DFT results

FeLa2MgO6 [#12] by PET-OMat-S (machine-learned potential) -> volume 12.3 Å³/atom
C4H4N6S2 [#15], at 2 GPa by r2SCAN+D3(BJ) (remark: doubtful: two programs disagree under rVV10) -> electron effective mass 4.19 m_e